Simulation summary

Crystal, Space group, System, Method, Remark, Result
Cu5MnO4, Immm, -, r2SCAN+U, -, maximum magnetic moment on an individual atom 4.01 Bohr magnetons; saturation magnetic polarisation J_s 0.29 T; energy advantage of parallel spin alignment over the best alternative arrangement -39 meV per magnetic atom
BaZrSe3, Pnma, -, "an optimally tuned hybrid (PBE-based, with a spin-orbit correction)", -, "calculated E_g,dir − E_g,fund (OT hybrid functional) 0.00 eV"
SiTeS, Cc, -, HSE06, -, calculated band gap 2.43 eV
Nd4Cu5O11, C2/m, -, r2SCAN+U, -, enthalpy of formation -2.24 eV atom⁻¹
NaSr4Ru3O12, P2_1/c, -, r2SCAN, the magnetic order is undecided, magnetization M 0.15 μB per atom
Mn2Ni4Al3, I4/mmm, -, r2SCAN, -, ρ 6.43 g cm⁻³; energy relative to competing phases 23 meV/atom; cohesive energy 4.49 eV atom⁻¹; electronic DOS g(E_F) 0.49 per eV per atom
MgCo8Ru3, P-3m1, "double counting: fixed, bands: pbesol, kelvin: 600", "PBEsol+DMFT at 600 K with a fixed double counting, paramagnetic", -, "paramagnetic DMFT band gap 0.0 eV; effective mass enhancement from dynamical mean-field theory 2.00; Sommerfeld constant per formula unit calculated within DMFT 112.7 mJ/(mol K²); DMFT long-time local moment along one axis in the paramagnetic state, maximum over sites 0.80 Bohr magnetons; largest instantaneous local magnetic moment along one axis from DMFT 1.64 Bohr magnetons"
LuFeAl2, Cmcm, element: Fe, "r2SCAN, calibrated", -, δ_IS(⁵⁷Fe) -0.03 mm/s